Calculated properties

Within DFT (r2SCAN), the Si-Si pair (SiHf–SiHf) in hafnon (HfSiO4) (charge +3, C1 symmetry, local vibrational mode: the 2nd highest of 4 found about its light atoms, in a phonon gap) (remark: further local modes may be missing) is found to have a fractional contribution to the mode's kinetic energy from the defect's other silicon atom of 0.18, a squared amplitude of the normalized mass-weighted eigenvector on a nearby Si atom (larger value of 2 such atoms) of 0.17, a modal KE fraction (O neighbour, 1.68 Å from defect Si) of 0.14, a mode kinetic energy fraction on the smaller contributor of 2 nearby Si atoms of 0.10, a fraction of the mode's kinetic energy on a nearby O atom of 0.09 and a mode kinetic energy fraction on O at 1.60 Å from the defect Si atom (higher value of 2 such neighbors) of 0.06.
The reaction O-SiMe3* + Ta(NMe2)5 → O-Ta(NMe2)4* + SiMe3(NMe2) (inhibitor's displacement; following O-H* + SiMe3(NMe2) → O-SiMe3* + HNMe2; the grafted Si is bonded to one O of the surface) on α-cristobalite SiO2(101) with 4.9 single silanols per nm² (1.63 nm² cell) was studied in r2SCAN+rVV10 (remark: the saddle covers only part of the step), where its transition-state interatomic distance of the Ta–O bond made in the reaction equals 5.30 Å, its transition-state interatomic distance of the Si–N bond made in the reaction equals 1.95 Å, its d(Si–O) at the TS (bond cleaved) equals 2.79 Å, its d(Ta–N) at the TS (bond cleaved) equals 2.29 Å and its lower bound on the magnitude of the imaginary frequency at the transition state equals 36 1/cm.
Within rev-vdW-DF2, an ordered monolayer of the alcohol C10H5F17O (R-OH → RO* + H*, R = 1H,1H,2H,2H-perfluorodecyl, H* on a surface anion) on bare GaN(10-10) (3.04 molecules per nm², 1 per cell) (remark: this kind of calculation missed its lab check; such changes were mostly too negative) is found to have a work function shift ΔΦ on coating (vacuum-level step, excluding band bending) of 0.84 eV.
The reaction Cd(OCH3)* + F* → Cd vacancy + CdF(OCH3)(g) at a top Cd atom (originally bonded to 7 F) on CdF2 (111) (lateral cell area of 1.50 nm²) was studied in r2SCAN+rVV10 (remark: not checked against measurements; a state may be metastable), where its ΔE_des of the etch product equals 4.88 eV.
Within B3LYP-D4/C-PCM, the Si-Si bond-breaking attack of OH⁻(aq) on the SiH(SiH3)2-SiH3 cluster model of silicon (4 additional explicit water molecules, 1 M etchant, associative mechanism) (remark: this method missed its lab check) is found to have a free-energy increase ΔG at 25 °C between the two states identified by ωB97M-V as setting the barrier of 80.1 kJ/mol.
Within hybrid DFT (HSE06), the Li-Ca pair (LiGa–CaGa) in β-Ga2O3 (C2/m) (charge -2, spin 1/2, on the Ga site with 4 O at a mean 1.84 Å and the Ga site with 6 O at a mean 2.00 Å, about C1 symmetry, nucleus: Ca with 6 O at 2.15 to 2.36 Å, part of the defect, 2.28 Å from the atom with the most spin) (remark: the isotropic part lacks core polarization) is found to have an isotropic hyperfine coupling constant a_iso of ⁴³Ca of 3.76 MHz and an anisotropic ⁴³Ca hyperfine constant b (A∥ = a + 2b) of 0.14 MHz.
an anatase-based superlattice with TiO2 and SnO2 layers parallel to the (100) plane (3 and 1 cation planes in turn, stress-free, space group Pmma) was studied in HSE06 on r2SCAN+rVV10 geometries (remark: not checked against measurements), where its calculated E_gap equals 3.79 eV.
Within LAK on r2SCAN geometries, a Zn atom (bonded to 5 O at 1.98 to 2.23 Å) in amorphous In-Zn-O with In:Zn = 1:5 (quenched structure 5, no defects) (remark: such values missed their lab check; a learned potential made the glass) is found to have a ⁶⁷Zn quadrupole coupling constant (C_Q) of 13.9 MHz.
Within harmonic transition-state theory on RPBE//rev-vdW-DF2, the reaction NiCp(NO)* → Ni(cyclo[CCHCHCHCH])(NO)* + H* on Si-terminated NiSi2(111) precovered with 7.8 Cl per nm² (simulation cell of 1.15 nm² in the surface plane) (remark: an adsorbed state may be short-lived; the surface itself rearranges; the layer rearranges into a higher form than its reference, and a lower one may exist; may be too fast, as any rise to the separated fragments isn't counted; the reactant is unbound in this method, so this means little) is found to have a lg(k_fwd/s⁻¹) at 200 °C of -26.3, a lg(k_fwd/s⁻¹) at 300 °C of -19.7 and a lg(k_fwd/s⁻¹) at 400 °C of -15.0.
indium nitride (InN) (P63mc) (B4 structure, tensile axis ∥ [10-10], uniaxial stress state) was studied in DFT (r2SCAN), where its ε_trans (⊥ load, ⊥ [-12-10]) at ε_axial = +15% equals -5.7 %, its ε_trans (⊥ load, ⊥ [-12-10]) at ε_axial = +16.2% equals -7.1 %, its ε_trans (⊥ load, ⊥ [-12-10]) at ε_axial = +16.9% equals -7.9 % and its ε_trans (⊥ load, ⊥ [-12-10]) at ε_axial = +17.2% equals -9.1 %.
Within harmonic transition-state theory on RPBE//rev-vdW-DF2, the elementary step SiBr2Cl2* → SiBr2Cl* + Cl* on the Si-terminated ZrSi2(021) surface, axes c < a < b (remark: DFT didn't follow the whole path; the reactant is unbound in this method, so this means little) is found to have a lg(k_fwd/s⁻¹) at 200 °C of 6.8, a lg(k_fwd/s⁻¹) at 300 °C of 7.8 and a lg(k_fwd/s⁻¹) at 400 °C of 8.5.
Within r2SCAN on r2SCAN+rVV10 geometries, an O atom (in C2H7GaNO; bonded to H and Ga) of the adsorbed product of the step O-Ga(NMe2)2* + H2O → O-Ga(NMe2)(OH)* + HNMe2 (earlier: Ga(NMe2)3 monomer binds at O-H and loses NMe2 as HNMe2) on hydroxylated wz-ZnO(0001) (5.6 μ-OH nm⁻²) (surface coverage 0.92 nm⁻²) (remark: the slab has an unscreened polarization field; the product may have lower forms) is found to have a net Bader charge of the oxygen atom in the ground state of -1.28 e, an O Bader charge (core-hole state, incl. hole charge) of -0.76 e and an increase in the adsorbate's Bader electron population with the core hole (an overestimate of the charge transfer) of 0.25.
A Ga atom (bonded to 4 O at 1.81 to 1.88 Å) in a-InGaZnO (In:Ga:Zn = 2:3:1) (quenched structure 6, no defects) was studied in r2SCAN with semicore states (remark: such values missed their lab check; a learned potential made the glass), where its ⁷¹Ga C_Q equals 11.2 MHz.
A Ga atom (bonded to 4 O; 3.73 Å from the defect) at an O vacancy (charge 0; the missing O was bonded to 2 Ga and 1 Zn; nearest metals Ga at 1.5 Å, Ga at 1.7 Å, Ga at 3.5 Å, Ga at 3.6 Å and Zn at 3.6 Å) in amorphous Ga-Zn-O with Ga:Zn = 1:1 was studied in HSE06 on r2SCAN geometries (remark: such values missed their lab check; a learned potential made the glass; includes a lasting rearrangement of the glass), where its ⁷¹Ga C_Q equals 14.4 MHz.
Ga on Al's site next to Zr on Al's site in wurtzite AlN (P63mc) (charge 0, spin 1/2, about Cs symmetry, nucleus: Ga with 4 N at 1.92 to 1.96 Å, part of the defect, 3.32 Å from the atom with the most spin) was studied in hybrid DFT (HSE06) (remark: the isotropic part lacks core polarization), where its A_iso(⁶⁹Ga) equals 102 MHz and its b(⁶⁹Ga) (axial hf term, A∥ = a + 2b) equals 4.29 MHz.
An O atom (bonded to H and C, and to Zn of the surface; donating an H bond to S) of intact adsorbed MeOH on bare zinc-blende ZnS(110) (surface coverage 0.82 nm⁻²) was studied in r2SCAN on r2SCAN+rVV10 geometries, where its net Bader charge of the oxygen atom in the ground state equals -1.24 e, its O Bader charge (core-hole state, incl. hole charge) equals -0.77 e and its increase in the adsorbate's Bader electron population with the core hole (an overestimate of the charge transfer) equals 0.20.
Within HSE06 on r2SCAN geometries, an O atom (bonded to 1 In, 1 Ga and 2 Zn; 2.93 Å from the defect) at an O vacancy with one H 2.1 Å away (charge -1; as H on metal; the missing O was bonded to 2 Ga and 1 Zn; the metals nearest to the vacant site are Ga at 1.4 Å, Ga at 1.4 Å, Zn at 2.1 Å, In at 3.1 Å and Zn at 3.1 Å) in a-InGaZnO (In:Ga:Zn = 1:1:2) (remark: such values missed their lab check; a learned potential made the glass; metals trap two of the electrons, and in HSE06 such forms are almost never as stable as charge +1; the sign means little, as η is near 1) is found to have a ¹⁷O quadrupole coupling constant (C_Q) of 2.17 MHz.
MoO2(acac)2* → MoO(acac)2* + O* on Mo(110) with 14.3 Zn/nm² preadsorbed (1.75 nm² cell, acac: acetylacetonate) was studied in optB88-vdW//rev-vdW-DF2 (remark: the same calculation in rev-vdW-DF2 missed its lab check on clean surfaces' barriers; it binds differently on the clean surface), where its change in transition-state energy from the clean surface, with both energies relative to the gas equals 5.10 eV.
Within r2SCAN+rVV10, the removal of one surface atom as GaCl3(g) on initially unpassivated In0.5Ga0.5As(110) with chlorine adsorbed to an areal density of 2.7 atoms/nm² (lateral cell area of 1.46 nm²) (remark: not checked against measurements; a rebuilt layer, which a real surface needn't reach; an upper bound; the alloy is an ordered stand-in) is found to have a ΔE_removal at the most favorable site found, with any ligands drawn from the surface of 3.21 eV.
Within r2SCAN+rVV10//rev-vdW-DF2, the reaction Rh(acac)(cod)* → Rh(cod)* + acac* on Rh(111) precovered with 10.2 Si per nm² (1.57 nm² cell, acac: acetylacetonate, cod: 1,5-cyclooctadiene) (remark: the same calculation in rev-vdW-DF2 missed its lab check on clean surfaces' barriers; only an estimate, as no saddle converged; the slab's lower magnetic state isn't used; it binds differently on the clean surface; the clean surface's value is doubtful) is found to have a change in transition-state energy from the clean surface, with both energies relative to the gas of -1.08 eV.
An O atom (bonded to 4 In; 3.30 Å from the defect) at an O vacancy (charge 0; the missing O was bonded to 1 In and 3 Zn; nearest metals Zn at 1.6 Å, In at 1.6 Å, Zn at 2.2 Å, Zn at 2.8 Å and In at 3.3 Å) in amorphous In-Zn-O with In:Zn = 1:2 was studied in DFT (r2SCAN) (remark: such values missed their lab check; a learned potential made the glass; it may ionize in a larger cell), where its ¹⁷O quadrupole coupling constant (C_Q) equals -1.59 MHz and its quadrupolar asymmetry equals 0.75.
a regular C-C bond with added H and OH near the interface of SiO2 on the polar faces of 4H-SiC (model 4) (1.1 Å into the 4H-SiC from interface 1, the Si face, (0001), of 4H-SiC against SiO2) was studied in HISS (remark: one site in one model; a lower structure may be missing; the defect moves or rebonds away from this site; its depth differs with its charge; not checked against measurements), where its binding energy (positive if bound) relative to a free H atom and a free OH radical (charge -2 before and after) equals 6.27 eV and its binding energy (positive if bound) relative to a free H atom and a free OH radical (Fermi level at the CBM of 4H-SiC) equals 4.75 eV.
Ru thermal ALD on Ru(10-11) with Ru(Me-amd)2(CO)2 as the precursor and H2O as the co-reactant (doses: 10 Pa for 2 s then 100 Pa for 10 s, with 5 s purges, Me-amd: N,N'-dimethylacetamidinate) was studied in a mean-field microkinetic model on r2SCAN+rVV10//rev-vdW-DF2 (worse than guessing on published processes) (remark: this model missed its lab check; the precursor already loosens a ligand as it lands; the model has no sink for the precursor's carbon, so any that stays limits growth; self-limited growth), where its net growth per cycle (GPC) of Ru at 300 °C equals 3.6 atoms/nm² and its net growth per cycle (GPC) of Ru at 400 °C equals 5.8 atoms/nm².
Within DFT (r2SCAN), an O atom (bonded to 2 In and 1 Ga; 3.18 Å from the defect) at interstitial H (charge -1; as H on metal; nearest metals In at 1.8 Å, In at 2.3 Å, Ga at 2.5 Å, In at 3.2 Å and Ga at 3.5 Å) in amorphous In-Ga-O with In:Ga = 2:1 (remark: not checked against measurements; a learned potential made the glass; usually not the lowest form at this charge; without the cell's charged background, about 0.2 eV higher per unit of positive charge; with the core hole its sign may differ) is found to have an initial-state chemical shift of the O 1s binding energy from its mean in the defect-free film of -0.21 eV and an initial-state O 1s core-level shift (CLS) from the same atom's binding energy in the pristine structure of -0.10 eV.
A substitutional Bi impurity at the Ti site (BiTi) in anatase TiO2 (charge 0, spin 1/2, about D2d symmetry, nucleus: Ti with 6 O at 1.89 to 2.04 Å, 3.85 Å from the atom with the most spin, mean of 4 alike) was studied in DD-PBE0 on HSE06 geometries (remark: this charge is never the stable one), where its ⁴⁷Ti Fermi contact term a_iso equals 0.46 MHz, its axial component of the ⁴⁷Ti hyperfine tensor, (A∥ − a_iso)/2 equals 0.45 MHz, its ⁴⁷Ti quadrupolar coupling constant equals -22.7 MHz and its site spin magnetisation (Voronoi-cell integration) equals 0.019 electrons.
Within DFT (r2SCAN), nickel interstitial at the P-core 90-degree Shockley partial in gallium phosphide (GaP) (F-43m) (Burgers vector 1/6⟨112⟩, line along ⟨110⟩, glide plane (111), core structure: glide set, with the double-period reconstruction, one defect per 15.4 Å of line) is found to have a distance between nickel and its closest atom in the bulk, charge 0 of 2.26 Å, a q_Löwdin(Ni), bulk, defect charge 0 of 0.52 e and a relaxation volume Ω_rel in the bulk for charge state 0 of 6.0 Å^3.
Within ωB97M-V/C-PCM//B3LYP-D4, the cleavage of the Ge–Si bond by aqueous F⁻ in the GeH2(SiH3)-SiH3 cluster model of SiGe (1 extra explicit H2O, etchant concentration 1 mol/L, direct, adduct-free) (remark: this method missed its lab check; the change with temperature is unreliable; with so few waters the barrier may be far off; ωB97M-V's barriers for Ge and SiGe are far above those from measured etch rates) is found to have a lg(k/s⁻¹) per bond from Eyring theory at 80 °C and c(etchant) = 1 mol/L of -7.3.
A Cl atom (bonded to Hf of the surface; accepting an H bond from O) of reacted GeCl4 (split into Cl3Ge (on Hf and O) and Cl (on Hf)) on hydroxylated (-111) surface of monoclinic HfO2 with 2.3 terminal and 2.3 bridging OH groups per nm² (surface coverage 0.76 nm⁻²) was studied in HSE06 ΔSCF on r2SCAN+rVV10 geometries (remark: not checked against measurements; other products may be lower), where its ΔBE(Cl 2p3/2) vs. Cl bonded to Ge in GeCl4(g) equals -3.67 eV.
Within r2SCAN-D4/SMD//B3LYP-D4 with no outer waters, the aqueous conversion of [Hf(C2O4)(OH)(H2O)4]⁺ (pentagonal bipyramidal, singlet, ligand bound by 2 carboxyl O) to [Hf(C2O4)(OH)(H2O)5]⁺ (dodecahedral, singlet, ligand bound by 2 carboxyl O) (balanced by liquid water; ligand, in any protonation state: oxalate) (remark: not checked against measurements) is found to have a standard Gibbs energy change at 25 °C of 10.3 kJ/mol.
Within hybrid DFT (HSE06), monoclinic (P21/c) HfO2 with Ca on 3.12% of the cation sites and Ta on 6.25% of the cation sites (stress-free, one quasi-random Hf29Ta2CaO64 cell) is found to have a direction-averaged clamped-strain static permittivity of 17.5, a smallest principal value of ε_r^S (static) of 14.6, a middle eigenvalue of the static dielectric tensor at fixed strain of 18.1 and a largest eigenvalue of the static dielectric tensor at fixed strain of 19.9.
The reaction Hf(OCH3)2* + F* + Si(CH3)3(OCH3)(g) → Hf(OCH3)3* + SiF(CH3)3(g) at a top Hf atom (originally bonded to 6 F) on HfF4 (-111) (lateral cell area of 1.78 nm²) was studied in RPBE//r2SCAN+rVV10 (remark: not checked against measurements; a state may be metastable), where its ΔE of ligand uptake equals -0.17 eV.
Within r2SCAN+rVV10, a slab model of the antipolar orthorhombic Pbca ZrO2 (100) surface (free-standing, 6 cation layers) (10.1 × 5.3 × 5.1 Å cell setting, -3% equibiaxial strain, adsorbate-free) (remark: not checked against measurements; it may have no barrier to the lower form; only metastable; the k-mesh can miss a band edge) is found to have an ionisation energy I measured to the upper of the slab's two vacuum levels of 7.66 eV, an IP (surface with the lower vacuum level) of 7.63 eV, an electron affinity (EA) at the higher-vacuum-level face of 3.78 eV and an electron affinity of the surface with the lower vacuum level of 3.75 eV.